Simulation summary

Within WC, LiFeCl4 in Cmmm (remark: not the ground state) is found to have an energy of formation of -1.07 eV per atom.
AuCuBr2 in No. 156 was studied in PBE, where its energy of formation equals -0.12 eV per atom.
Within MACE-MPA-0 (machine-learned potential), Sr2HfTaO6 in No. 123 is found to have an energy of formation of -3.26 eV per atom.
Within optB88-vdW, In5GaNAs5 in P3m1 is found to have an energy of formation of -0.01 eV per atom.
Within PBEsol, cubic ZrO2 in Fm-3m is found to have an energy of formation of -3.50 eV per atom. Experiment gives ZrO2 (phase not stated) a formation enthalpy of -1100.6 kJ/mol (298 K).
LiNbSe3 in No. 99 was studied in r2SCAN+rVV10, where its energy of formation equals -0.73 eV per atom.
NaBiTi2O6 in No. 123 was studied in r2SCAN, where its energy of formation equals -2.64 eV per atom.
GeScSbSe4 in No. 119 was studied in PET-OMAD-S (machine-learned potential), where its energy of formation equals -0.69 eV per atom.
Fe5Co4Ni in No. 123 was studied in WC (remark: doubtful: it includes the strain energy of another functional's geometry), where its energy of formation equals 0.00 eV per atom.
Within r2SCAN, TaMnB4 in No. 47 (remark: doubtful: it includes the strain energy of another functional's geometry) is found to have an energy of formation of -0.47 eV per atom.
Cd4Mg2SeS5 in No. 156 was studied in LDA, where its energy of formation equals -0.95 eV per atom.
Within PBE+D3(BJ), SrCa2MgSi2 in No. 31 (remark: doubtful: it includes the strain energy of another functional's geometry) is found to have an energy of formation of -0.34 eV per atom.